First-principles data

Calculations on K2As2SnS6 (space group P-3) (-0.75% uniaxial strain along [11-20]) with DFT-PBEsol yield an energy difference ΔE with respect to the unstrained lattice of 0.258 meV per atom and an applied uniaxial stress (σ > 0 for tension) of -0.393 GPa.

With PET-OMat-S (machine-learned potential), we obtain for HfTi3O8 (space group Cm) (+1.2% shear strain between [001] and [010]) an energy difference ΔE with respect to the unstrained lattice of 0.296 meV per atom and a σ_shear of 0.606 GPa.

Calculations on Na2SnWO6 (space group R-3) (+1.5% biaxial strain in the (0001) plane, other dimensions held) with DFT-PBEsol yield an energy difference ΔE with respect to the unstrained lattice of 4.967 meV per atom and an average in-plane stress (tensile positive) of 4.733 GPa.

Calculations on H4MgZnO4 (space group C2/m) (-0.75% uniaxial strain along [010]) with DFT (LDA) yield an energy difference ΔE with respect to the unstrained lattice of 0.200 meV per atom and an applied uniaxial stress (σ > 0 for tension) of -1.205 GPa.

Calculations on AlBN2 (space group P-4m2) (+2.4% shear strain between [100] and [001]) with PET-MAD-S 1.6+D3(BJ) (machine-learned potential) yield an energy difference ΔE with respect to the unstrained lattice of 3.240 meV per atom and a σ_shear of 5.391 GPa.

Calculations on a sheet of Ga6Te3Se2S (+6% uniaxial strain along a shortest lattice vector, other dimensions held) with PET-MAD-S 1.6 (machine-learned potential) yield an energy difference ΔE with respect to the unstrained lattice of 22.19 meV per atom and a σ2D (uniaxial, tensile positive) of 3.393 N/m.

Calculations on InGaAsBi (space group Pmm2) (+2.4% biaxial strain in the (100) plane, other dimensions held) with PET-MAD-S 1.6 (machine-learned potential) yield an energy difference ΔE with respect to the unstrained lattice of 11.17 meV per atom and an average in-plane stress (tensile positive) of 2.355 GPa.

Calculations on Ge3Si3N8 (space group P-6) (-2% biaxial strain in the (0001) plane) with DFT-PBE yield an energy difference ΔE with respect to the unstrained lattice of 13.28 meV per atom and an average in-plane stress (tensile positive) of -9.280 GPa.

With PET-OMat-S (machine-learned potential), we obtain for Zn2SSe (space group P-4m2) (+1.5% biaxial strain in the (110) plane, other dimensions held) an energy difference ΔE with respect to the unstrained lattice of 4.034 meV per atom and an average in-plane stress (tensile positive) of 1.913 GPa.

Calculations on Ti2CSn MAX phase (+1.5% shear strain between [11-20] and [1-100]) with DFT-PBE yield an energy difference ΔE with respect to the unstrained lattice of 0.864 meV per atom and a σ_shear of 1.259 GPa.

Calculations on rutile GeO2 (space group P42/mnm) (-1.2% biaxial strain in the (001) plane) with PET-OMAD-S (machine-learned potential) yield an energy difference ΔE with respect to the unstrained lattice of 3.207 meV per atom and an average in-plane stress (tensile positive) of -4.680 GPa.

Calculations on HgZnSTe (space group P3m1) (+1.5% biaxial strain in the (0001) plane) with Stillinger-Weber (force field) yield an energy difference ΔE with respect to the unstrained lattice of 3.811 meV per atom and an average in-plane stress (tensile positive) of 1.479 GPa.